Computed values

monoclinic Ti₂Nb₅ (space group No. 12); r2SCAN; volume 17.7 Å³/atom